Computed values

formula	symmetry	case	theory	remark	energy of substitution [eV]
cubic GaZnCoRh	F-43m, No. 216	In incorporated on the Ga sublattice (In_Ga), 1 in every 8 substituted	r²SCAN+SOC	-	0.97
orthorhombic AlTi3B4	Pmmm, No. 47	Cd incorporated on the Al sublattice (Cd_Al), 1 in every 4 substituted	PET-MAD-S 1.6 (machine-learned potential)	-	1.20
monoclinic Cd6S5Se	P2/m, No. 10	Te incorporated on the Se sublattice (Te_Se), 1 in every 4 substituted	r²SCAN	-	0.91
Pb7F12Br2	P-6	Sn substituting for Pb (4-fold site), 1 in 14	PET-MAD-S 1.6 (machine-learned potential)	-	0.54
chalcopyrite InCuS2	I-42d, No. 122	Bi incorporated on the Cu sublattice (Bi_Cu), 1 in every 8 substituted	r²SCAN	-	2.48
CaRh3Ga2	P6/mmm	Zn substituting for Ga, 1 in 12	PET-MAD-S 1.6 (machine-learned potential)	-	0.86
Hf3Ge2	P4/mbm	Pd substituting for Ge, 1 in 12	GGA-PBEsol	-	1.10
monoclinic ordered Mg0.75Zn0.25Pt	C2/m, No. 12	In incorporated on the Mg sublattice (In_Mg) (next to 8 Pt and 4 Zn), 1 in every 12 substituted	r²SCAN	-	0.82
pyrite-type ZnO2	-	Cu incorporated on the Zn sublattice (Cu_Zn), 1 in every 16 substituted	r²SCAN+D4	-	2.16
monoclinic ordered Cs0.5K0.5PbBi	Cm, No. 8	Sn incorporated on the Bi sublattice (Sn_Bi), 1 in every 12 substituted	HSE	-	0.59
tetragonal ordered Mg1.5Zn0.5ScAu	P-4m2, No. 115	Ga incorporated on the Zn sublattice (Ga_Zn), 1 in every 4 substituted	r²SCAN	-	-0.40
stannite SnCdCu2Se4	I-42m, No. 121	Be incorporated on the Cu sublattice (Be_Cu), 1 in every 10 substituted	PET-OMat-S+D3(BJ) (machine-learned potential)	-	-0.54
trigonal Ru2CaBa3O9	P-3m1, No. 164	Hf incorporated on the Ba sublattice (Hf_Ba) (site 1 of 2), 1 in every 6 substituted	MACE-MPA-0 (machine-learned potential)	-	-1.27
β-MoGe2	I4/mmm, No. 139	In incorporated on the Ge sublattice (In_Ge), 1 in every 18 substituted	r²SCAN+D3(BJ)	-	0.96
orthorhombic Rh4MgSr2As3	C222, No. 21	Au incorporated on the Rh sublattice (Au_Rh) (site 2 of 3), 1 in every 12 substituted	TM	doubtful: it includes the strain energy of another functional's geometry	1.28
Sr2Pt3Al4Ge	P-4m2	In substituting for Ge, 1 in 4	r²SCAN	doubtful	0.20
monoclinic ordered Mg0.25Zn0.75O	Cc, No. 9	Ga incorporated on the Zn sublattice (Ga_Zn) (site 3 of 3), 1 in every 12 substituted	GGA-PBEsol	-	-0.18
InSnI3	Cmcm	Se substituting for I (site 2 of 2), 1 in 18	MACE-MPA-0 (machine-learned potential)	-	0.69
trigonal WTaSe2Te2	P3m1, No. 156	S incorporated on the Se sublattice (S_Se) (site 2 of 4), 1 in every 12 substituted	HSE	doubtful: it includes the strain energy of another functional's geometry	-0.32
monoclinic Sc6SeS5	C2/m, No. 12	O incorporated on the S sublattice (O_S) (site 2 of 3), 1 in every 20 substituted	r²SCAN+D3(BJ)	-	-0.49
monoclinic ordered Sn0.25Ge0.75Se0.25Te0.75	Cm, No. 8	Bi incorporated on the Ge sublattice (Bi_Ge) (site 3 of 3), 1 in every 18 substituted	PET-OMat-S (machine-learned potential)	-	0.12
rhombohedral InSe	-	Pt incorporated on the In sublattice (Pt_In) (site 2 of 2), 1 in every 14 substituted	HSE	doubtful: it includes the strain energy of another functional's geometry	2.23
orthorhombic AlAu2Ca	Pnma, No. 62	Zn incorporated on the Al sublattice (Zn_Al), 1 in every 8 substituted	r²SCAN	-	0.41
rutile GeO2	P42/mnm, No. 136	Cu incorporated on the Ge sublattice (Cu_Ge), 1 in every 8 substituted	GGA-PBEsol	-	5.29